Simulation summary

We ran PBEsol ΔSCF on r2SCAN+rVV10 geometries on an N atom (in C2H6N; bonded to 2 C, and to Si of the surface) of reacted Hf(NMe2)4 (split into C6H17HfN3 (on N and Si), H (on N) and C2H6N (on Si)) on bare β-Si3N4(10-10) (coverage 0.76 per nm²) (remark: its lab check passed, but had no case like this; other products may be lower) and found that its core-level N 1s binding energy (from the vacuum level of the adsorbate-free surface, calibrated to one measured line) is 404.78 eV and its core-level N 1s binding-energy shift (relative to the substrate's own line) is 1.12 eV.